Calculated properties

α-Al2O3 in R-3c, interstitial N, in the growth that favours it most, with chemical potentials relative to the elements of -1.03 eV for N
functional: r2SCAN with HSE06 band edges
remark: a lower state may be missing; the guest may have taken a host atom's site; not checked against measurements
charge-state -3 formation energy (EF at the VB maximum): 22.53 eV

amorphous In-Ga-Zn oxide (In:Ga:Zn = 1:1:4), Zn atom (neighbours O at 1.97, 2.02, 2.03, 2.22 and 2.35 Å; H at 1.88 Å; nearest metal Zn at 2.99 Å; 1.88 Å from the defect) at interstitial H (charge 0; as H on metal; nearest metals Zn at 1.8 Å, Zn at 1.9 Å, Zn at 2.9 Å, Zn at 2.9 Å and Ga at 3.2 Å)
functional: DFT (r2SCAN)
remark: a learned potential made the glass; this form is never the stable one in HSE06
local s spin magnetization inside the PAW sphere: -0.008 electrons
p component of the local spin magnetization in the PAW sphere: -0.004 electrons
d-orbital spin population in the atom's PAW sphere: 0.047 electrons

surface-bound SiH2CH3 on silicon-terminated TaSi2(10-12)
functional: RPBE//rev-vdW-DF2
remark: the same calculation in rev-vdW-DF2 missed its lab check
formation energy referenced to gas-phase CH4, SiH4 and H2: -0.04 eV

adsorbed MoO2Cl on Mo(321)
functional: RPBE//rev-vdW-DF2
remark: the same calculation in rev-vdW-DF2 missed its lab check on binding energies
ΔG of adsorption at 200 °C and a pressure of 10 Pa, harmonic adsorbate model: -3.37 eV
ΔG of adsorption at 300 °C and a pressure of 10 Pa, harmonic adsorbate model: -3.07 eV
ΔG of adsorption at 400 °C and a pressure of 10 Pa, harmonic adsorbate model: -2.77 eV

bilayer of MoSSe (S-Mo-Se from the bottom) sliding from AbA BaB to AbA CbC stacking, site letters run upward through the stack, cations lowercase and anions uppercase
functional: DFT (LDA)
remark: not checked against measurements; the LDA lacks long-range dispersion
interlayer Eb (AbA BaB): 13.57 meV/Å^2

perovskite SrTiO3 with 1 Bi_Sr and 1 Li_Sr substitutions in 8 formula units, lowest in energy of the arrangements tried, relaxed to σij = 0, P4mm space group
functional: r2SCAN+rVV10
remark: not checked against measurements
oxygen character of the valence-band-edge states: 0.99
Ti contribution to the conduction band minimum: 0.96

body-centered cubic tantalum, N interstitial migration, path: the lowest for long-range travel
functional: DFT (r2SCAN)
remark: the same calculation in PBEsol missed its lab check
lowest principal component of the activation elastic dipole tensor, transition state minus the orientation average of the ground state (positive if the crystal expands): 0.4 eV
intermediate principal value of the saddle-point elastic dipole tensor relative to the orientation-averaged ground state (positive = expansive): 4.7 eV
max. principal value of the migration dipole tensor, transition state minus orientational average of the ground state (> 0 for expansion): 4.7 eV

amorphous HfO2 with 6.7 OH groups/nm², surface Hf atom (bonded to 7 O, and to O of the adsorbate; 3.7 Å below the adsorbate-free surface's top heavy atom) beside reacted HCOOH (split into CHO2 (on Hf) and H (on O)), θ = 0.84 nm⁻²
functional: r2SCAN+rVV10
remark: one small patch, and a learned potential made the glass; other products may be lower
min. Hf-O bond distance: 2.02 Å
Hf-O bond length (max): 2.34 Å
Hf–O bond length to the adsorbate: 2.37 Å

Cr on free-standing 1L h-BN with a V_B under +4% biaxial strain (tensile)
functional: RPBE on r2SCAN+rVV10 geometries
remark: not checked against measurements; leaving the opening costs more
permeation barrier across the sheet, referenced to the landing site: 0.73 eV

amorphous gallium zinc oxide with an atomic Ga:Zn ratio of 2:1, Zn atom (bonded to 4 O; 3.98 Å from the defect) at an O vacancy holding one H (charge +1; as H on metal; the missing O was bonded to 2 Ga and 2 Zn; nearest metals Ga at 1.8 Å, Zn at 2.1 Å, Ga at 2.4 Å, Zn at 2.6 Å and Ga at 3.4 Å)
functional: LAK on r2SCAN geometries
remark: such values missed their lab check; a learned potential made the glass
nuclear quadrupole coupling constant C_Q of ⁶⁷Zn: -7.4 MHz

rutile SnO2 in P42/mnm, In on Sn's site
functional: r2SCAN with HSE06 band edges
remark: a further charge may be stable; this method missed its lab check
highest stable charge state: 0.00 e
lowest stable charge state: -1 e

FSG dielectric (SiOF) with [F] = 7 at.% (Si36F8O68), one N2 molecule, at the top of the barrier in one periodic cell's bottleneck, closest contact 2.69 Å between N of the gas and F of the glass, opening centred 2.49 Å from the nearest atom of the undisturbed structure
functional: r2SCAN+rVV10
remark: the glass is a bond-switching model
highest harmonic eigenfrequency of the guest with the glass immobilised: 2490 1/cm
harmonic vibrational frequency of the guest's 2nd highest mode with the glass atoms frozen: 210 1/cm
harmonic wavenumber ν̃ of the 3rd highest guest mode in a rigid glass matrix: 200 1/cm
4th highest guest harmonic frequency in the frozen-host approximation: 140 1/cm
5th highest guest harmonic frequency in the frozen-host approximation: 130 1/cm

gas-phase dissociative ionization e⁻ + InMe2(acac) → InMe(acac) + CH3⁺ + 2 e⁻, acac: acetylacetonato
functional: ωB97M-V//ωB97X-D3(BJ)
remark: not checked against measurements
thermochemical onset at 0 K: 12.59 eV

F-covered bixbyite In2O3(111) with 3.4 F atoms per nm², ligand transfer F* + SiCl4 → Cl* + SiFCl3, which hands Cl to a top In atom (originally bonded to 3 O and 3 F), 1.78 nm² surface cell
functional: r2SCAN+rVV10
q_Bader(In, reacting atom) at the TS: 2.00 e
q_Bader(F, reacting atom) at the TS: -0.89 e
q_Bader(Si, reacting atom) at the TS: 3.05 e
q_Bader(Cl, reacting atom) at the TS: -0.66 e

amorphous-state AlOF, reaction Al(acac)* + F* + Hacac(g) → Al(acac)2* + HF(g) at a top Al atom (originally bonded to 4 F and 2 O), restructured surface, 1.39 nm² supercell
functional: HSE06-D3(BJ)//r2SCAN+rVV10
remark: not checked against measurements; a state may be metastable; one site of one small amorphous model
reaction energy of the ligand uptake step: 0.52 eV

aqueous conversion of [TaO(C4H5O4)(OH)2(H2O)2] (distorted octahedral, singlet, ligand bound by 1 carboxyl O, protonated at carboxyl O) to [Ta(C4H5O4)(OH)4] (octahedral, singlet, ligand bound by 2 carboxyl O, protonated at carboxyl O), balanced by liquid water; ligand, in any protonation state: succinate
functional: r2SCAN-D4/SMD//B3LYP-D4 with no outer waters
remark: not checked against measurements
standard-state Gibbs free energy change (25 °C): 4.5 kJ/mol

Si0.5Ge0.5(100)-(2×1), with one H on each dimer atom, after adsorbing 1.6 HCl per nm², 1.23 nm² surface cell
functional: rev-vdW-DF2//r2SCAN+rVV10
remark: a rebuilt layer, which a real surface needn't reach; one random arrangement of the alloy; r2SCAN+rVV10 missed its lab check on level shifts
ΔE_vac vs. the unmodified surface (referenced to the potential deep in the slab): 0.34 eV

F2 adsorbed on Ru(0001), with a full layer of H in fcc hollows, coverage 0.99 per nm², reacted: split into HF (with H from the surface, unbound) and F (on Ru), 1 F-F bond opened
functional: rev-vdW-DF2
shortest bond length between an F atom of the adsorbate and an H atom of the surface: 0.95 Å

disordered RuO2/Ru(0001) with 3.8 OH nm⁻², a stand-in for ruthenium's native oxide, reaction Ru(tmm)(CO)3 → Ru(tmm)(CO)2* + CO (Ru(tmm)(CO)3 = tricarbonyl(trimethylenemethane)ruthenium) at a full inhibitor layer of acetic acid (bound by AcOH + OH* → C2H3O2* + H2O; 3.8 per nm²), 1.57 nm² periodic slab, gas held at 10 Pa
functional: transition-state theory on optB88-vdW//r2SCAN+rVV10
remark: not checked against measurements; from a constrained structure, not a true saddle; its electronic state is in doubt; one patch of a glass that a learned potential made; the true top may be higher; with estimated vibrations
log10 of the net rate per site in s⁻¹ at 150 °C, ignoring competing reactions: -10.5
log10 of the net rate per site in s⁻¹ at 250 °C, ignoring competing reactions: -8.7
log10 of the net rate per site in s⁻¹ at 350 °C, ignoring competing reactions: -7.5

amorphous Ta2O5 with 4.7 OH/nm², reaction O-H* + MoOF4 → O-MoF4(OH)*, 1.27 nm² periodic slab, gas held at 10 Pa
functional: transition-state theory on ωB97M-V//r2SCAN+rVV10
remark: r2SCAN+rVV10 missed its lab check on sticking probabilities; a lower path may exist; a proton moves first, over the path's highest saddle; includes a surface proton's move; one patch of a glass that a learned potential made; other bonds change too; the slab has a lower form
log10 of the first-order rate constant for reaction of the adsorbed species, in s⁻¹, at 250 °C: 7.6

InMe3 adsorbed on hydroxylated bixbyite Y2O3(111), with 3.1 bridging OH per nm², undissociated, 0.52 molecules/nm²
functional: ωB97M-V//r2SCAN+rVV10
remark: not checked against measurements
electronic adsorption energy ΔE_ads, exothermic negative: -1.96 eV

otherwise H-covered Si(001)-2×1, band of the bend of SiH bonded to three Si (4 modes per cell) at the reacting site after the step Cl* + H* → HCl(g) (with one atom from each of two neighbouring top atoms that aren't dimerised (SiH-Cl and SiH-H); each site atom also has an outer H), 2.4 nm² cell
functional: r2SCAN+rVV10
remark: the product may have lower forms
intensity-weighted average harmonic wavenumber: 628 1/cm
harmonic vibrational frequency upon H-to-D isotopic substitution: 462 1/cm

TiCl4 on pristine rutile-type TiO2(110), undissociated, 0.87 molecules/nm²
functional: RPA@PBEsol//r2SCAN+rVV10
remark: not checked against measurements; depends on the slab's thickness; at best metastable, as a reacted form is lower in r2SCAN+rVV10
electronic adsorption energy ΔE_ads, exothermic negative: -0.64 eV

t-ZrO2 (001) slab in vacuum (P42/nmc, 4 cation layers), Miller indices referred to a 3.6 × 3.6 × 5.2 Å cell, 2 H2O adsorbed per 26 Å² surface cell on each side
functional: r2SCAN+rVV10
remark: not checked against measurements; the film left that phase as it relaxed, and what it became depends on the search; sensitive to the arrangement of H; the k-mesh can miss a band edge
ionisation energy (mean of both faces): 5.90 eV
electron affinity averaged over both surfaces: 1.29 eV
calculated bandgap (counting any surface states): 4.61 eV

the reaction CH3OH* → CH3O* + H* on Rh(111) precovered with 6.0 Cl per nm², 1.01 nm² cell
functional: optB88-vdW//rev-vdW-DF2
remark: not checked against measurements
ΔE_rxn (species adsorbed separately): 0.55 eV

the reaction C2H5* + O* → CH3CH* + OH* on W(110)
functional: RPBE//rev-vdW-DF2
ETS − EIS, with the reactants adsorbed separately as the initial state: 1.42 eV

SiH2N(CH3)2* -> SiHN(CH3)2* + H* on δ-Ni2Si(100) with Ni termination, in the b < a < c setting
functional: harmonic transition-state theory on optB88-vdW//rev-vdW-DF2
remark: the same calculation in rev-vdW-DF2 missed its lab check on barriers
log10(kf/s⁻¹) at 200 °C: 10.9
log10(kf/s⁻¹) at 300 °C: 11.3
log10(kf/s⁻¹) at 400 °C: 11.7
log10 of the site-normalized backward rate constant in s⁻¹ at unit coverages, 300 °C: 12.9

gaseous IrH(PF3), name: hydrido(trifluorophosphine)iridium
functional: ωB97X-D3(BJ)
stockholder (Hirshfeld) charge on Ir: -0.03 e
stockholder (Hirshfeld) charge on H: -0.02 e
net Hirshfeld charge of the PF3 fragment: 0.05 e

ZrCp(NMe2)3 adsorbed on bare InP(110), undissociated, 0.68 molecules/nm²
functional: r2SCAN+rVV10
surface preparation energy (distortion to the adsorption geometry): 0.23 eV
ΔE_def of the adsorbate: 1.05 eV
E_int between the deformed adsorbate and surface: -2.79 eV
nonlocal vdW term of the adsorption energy: -0.77 eV

amorphous InGaZnO_x (In/Ga/Zn molar ratio 3/1/2), O atom (of those within 4 Å) whose 1s level changes most at an O vacancy holding one H (charge +1)
functional: r2SCAN ΔSCF
remark: not checked against measurements; a learned potential made the glass; some sites aren't minima in HSE06; some sites include a lasting rearrangement of the glass
O 1s binding energy shift scatter (1σ, 19 sites): 0.41 eV

production of OH⁻ plus As(OH) by dissociative attachment of a free electron to vapor-phase As(OH)2
functional: r2SCAN-D4//ωB97X-D3(BJ)
remark: not checked against measurements
thermochemical onset at 0 K: 1.87 eV

a free-standing (-111) film of 5 cation layers cut from monoclinic (P21/c) Hf0.5Zr0.5O2, Hf and Zr in alternate planes, with 6 H2O taken up on each face per 44 Å² cell
functional: r2SCAN+rVV10
remark: not checked against measurements; some molecules are loosely bound and turn easily; sensitive to the arrangement of H; the k-mesh can miss a band edge
depth of the bulk conduction band minimum below the higher of the two surface vacuum levels: 1.34 eV
Eea relative to the bulk conduction-band edge (face with the lower vacuum energy): 1.30 eV